Calculated properties

| compound | system | theory | remark | ¹⁷O quadrupole coupling C_Q (eQV_zz/h) [MHz] |
|---|---|---|---|---|
| low-density non-crystalline InGaZnO4 (mass density 5.24 g/cm³) | O atom (bonded to 2 Ga and 1 Zn; 2.37 Å from the defect) at interstitial H (charge -1; as a hydroxyl; nearest metals In at 2.6 Å, Zn at 2.6 Å, Ga at 3.0 Å, Ga at 3.0 Å and Ga at 3.1 Å) | HSE06 on r²SCAN geometries | such values missed their lab check; a learned potential made the glass; metals trap two of the electrons, and in HSE06 such forms are almost never as stable as charge +1 | -3.37 |